N12 run on Ca2Zn11CuGe4 (space group I4/mmm) (remark: doubtful: it includes the strain energy of another functional's geometry) finished: alloy formation enthalpy from the P4/mmm parent compounds CaCu₆Ge₂ and CaZn₆Ge₂ = -15.68 meV/atom